First-principles data

orthorhombic La<sub>3</sub>TaO<sub>7</sub> (110) with a cubic ZrRu (100) overlayer; r2SCAN+rVV10 (remark: this method failed a lab check: work of separation); work of separation 1.65 J/m²
I-42m Zr3GeO8(001) on P42/nmc HfO2(001); r2SCAN+rVV10; work of separation 3.36 J/m²; shortest distance across 2.13 Å; interface dipole -0.43 eV
trigonal Mg<sub>3</sub>Nb<sub>6</sub>O<sub>11</sub> (0001) with a hexagonal perovskite Ba<sub>5</sub>Ta<sub>4</sub>O<sub>15</sub> (0001) overlayer; r2SCAN+rVV10; work of separation 2.01 J/m²; shortest distance across 2.00 Å; interface dipole -1.29 eV
tetragonal Bi<sub>2</sub>O<sub>2</sub>Se (112) with a tetragonal ZnF<sub>2</sub> (101) overlayer; r2SCAN+rVV10; work of separation 0.39 J/m²; shortest distance across 2.53 Å; interface dipole 1.02 eV
tetragonal InGaAs<sub>2</sub> (001) [zincblende (100)] with a tetragonal SrTiN<sub>2</sub> (001) overlayer; r2SCAN+rVV10; work of separation 0.87 J/m²; shortest distance across 1.88 Å; interface dipole -2.02 eV
rhombohedral YOF (0001) with a cubic Li<sub>2</sub>Se (111) overlayer; r2SCAN+rVV10; work of separation 0.32 J/m²; shortest distance across 2.05 Å; interface dipole 0.53 eV
LiYF<sub>4</sub> (112)–CuPd (110) interface; r2SCAN+rVV10 (remark: this method failed a lab check: a work of adhesion's change between two substrates); work of separation 0.53 J/m²; work of adhesion (at most twice the metal's surface energy) 0.53 J/m²; contact angle 137 degrees
Fd-3m Si(111) on R-3m GeSb2Te4(0001); r2SCAN+rVV10; work of separation 0.81 J/m²; shortest distance across 2.71 Å; interface dipole 0.88 eV
SrO (001)–Ag (111) interface; r2SCAN+rVV10 (remark: this method failed a lab check: a work of adhesion's change between two substrates); work of separation 0.73 J/m²; work of adhesion (at most twice the metal's surface energy) 0.73 J/m²; contact angle 114 degrees
hexagonal TaB<sub>2</sub> (10-12) with a cubic Pd<sub>13</sub>Te<sub>3</sub> (100) overlayer; r2SCAN+rVV10; work of separation 4.28 J/m²; shortest distance across 2.17 Å; contact potential 0.68 eV
orthorhombic BaI<sub>2</sub> (100) with an orthorhombic Ta<sub>3</sub>N<sub>5</sub> (110) overlayer; r2SCAN+rVV10; work of separation 0.56 J/m²; shortest distance across 2.94 Å; interface dipole 0.03 eV
TiSi2-type RuAl<sub>2</sub> (001) with a monoclinic In<sub>6</sub>S<sub>7</sub> (001) overlayer; r2SCAN+rVV10; work of separation 1.25 J/m²; shortest distance across 2.25 Å; interface dipole 0.39 eV